SCAN predicts that SnGe3Te2Se2 in Pm (remark: doubtful: it includes the strain energy of another functional's geometry) has a formation energy of -0.1 eV per atom. GGA-PBEsol predicts that TiWCo4Al2 in P4/mmm (1/1 superlattice) (remark: doubtful: it includes the strain energy of another functional's geometry) has a formation energy of -0.3 eV per atom. LDA gives TaWN2 in P-6m2 (remark: doubtful: it includes the strain energy of another functional's geometry) a formation energy of -1.0 eV per atom. GGA-PBE gives MgVP2 in P63/mmc a formation energy of -0.5 eV per atom. PET-OMat-S (machine-learned potential) predicts that a sheet of GeSb2Se4 (remark: doubtful: it includes the strain energy of another functional's geometry) has a formation energy of -0.2 eV per atom. SCAN predicts that TiClF in P63/mmc (remark: doubtful: it includes the strain energy of another functional's geometry) has a formation energy of -2.1 eV per atom. LDA gives Nb6InPt in Pm-3 (1/1 superlattice) (remark: doubtful: it includes the strain energy of another functional's geometry) a formation energy of -0.2 eV per atom. GGA-PBE predicts that Li2MgAg in P4/mmm (1/1 superlattice) has a formation energy of -0.2 eV per atom. GGA-PBEsol predicts that AgCuPdSn in Pm has a formation energy of -0.2 eV per atom. GGA-PBE gives Y4AlGaN6 in P-3m1 (2/2 superlattice) a formation energy of -1.2 eV per atom. GGA-PBE predicts that MgZnSi2O6 in P2/m (2 + 2 superlattice) has a formation energy of -2.3 eV per atom. GGA-PBEsol predicts that YTlOSe in Pmm2 (remark: doubtful: it includes the strain energy of another functional's geometry) has a formation energy of -1.6 eV per atom. PET-OMat-S (machine-learned potential) gives a two-dimensional structure of titanium(IV) selenide (TiSe2) (remark: doubtful: it includes the strain energy of another functional's geometry) a formation energy of -1.1 eV per atom. LDA predicts that LaYSc2O6 in P-3m1 (1/1 superlattice) (remark: doubtful: it includes the strain energy of another functional's geometry) has a formation energy of -3.9 eV per atom. GGA-PBE gives TiRuPtCu in Pmmm (remark: doubtful: it includes the strain energy of another functional's geometry) a formation energy of -0.5 eV per atom. r²SCAN gives CaIn2 in Fd-3m a formation energy of -0.5 eV per atom. GGA-PBEsol gives manganese monoantimonide (MnSb) in P63/mmc a formation energy of 0.0 eV per atom. In experiments on it, the formation enthalpy is -27.2 kJ/mol (hexagonal, 298 K). PET-OMat-S+D3(BJ) (machine-learned potential) gives a sheet of ScGaS3 a formation energy of -1.3 eV per atom. AM05 predicts that ZrNbN2 in C2/m has a formation energy of -1.7 eV per atom. GGA-PBEsol predicts that ordered Sc0.5Al0.5N in I41/amd has a formation energy of -1.6 eV per atom. GGA-PBEsol predicts that Cd2ZnHgSe2Te2 in Pm (1 + 1 superlattice) (remark: doubtful: it includes the strain energy of another functional's geometry) has a formation energy of -0.4 eV per atom. WC predicts that MgCdSi2As2P2 in C2 (1/1 superlattice) (remark: doubtful: it includes the strain energy of another functional's geometry) has a formation energy of -0.3 eV per atom. GGA-PBE gives ZrNbCN in Pmm2 (2/2 superlattice) a formation energy of -1.1 eV per atom. SevenNet-l3i5 (machine-learned potential) gives LaScTaNbO8 in Cm (1/1 superlattice) a formation energy of -3.1 eV per atom.